a 4-layer stack of WS2 in AbA BcB CbC AcA stacking, sites lettered from the bottom, anions in capitals / LDA (remark: not checked against measurements; the LDA lacks long-range dispersion) / interlayer binding energy (per interface): 12.30 meV/Å²
3-layer MoS2 with AbA BcB CbC stacking, stacking sequence read from the bottom up, capital letters denote anions / LDA (remark: not checked against measurements; the LDA lacks long-range dispersion) / interlayer binding energy (per interface): 12.84 meV/Å²
a 5-layer stack of BN in Ab Bc Ca Ab Ca stacking, sites lettered from the bottom, anions in capitals / LDA (remark: not checked against measurements; the LDA lacks long-range dispersion) / interlayer binding energy (per interface): 10.28 meV/Å²